Calculated properties

We ran DD-RSH-CAM on B on Y's site in YAl3N4 (Cm) (an ordered alloy) (remark: a charge may not be stable) and found that its PL FWHM (300 K, electron capture, initial charge +1) is 0.61 eV.